We ran r2SCAN on a neutral N vacancy in LiMo2N3 in P6322 (N-rich) and found that its ΔEf is 3.17 eV.
When the neutral O vacancy in Ru2TaO6 in P42/mnm (in the oxygen-rich limit) is calculated with r2SCAN, the ΔEf is 4.22 eV.